Computed values

alpha-quartz SiO₂, (N(O)–Fᵢ) defect complex, charge +1, spin 1/2, about C1 symmetry by r²SCAN on HSE06 geometries => total fluorine spin population 0.15 electrons, total nitrogen spin population 0.75 electrons, total oxygen spin population 0.12 electrons, total silicon spin population -0.01 electrons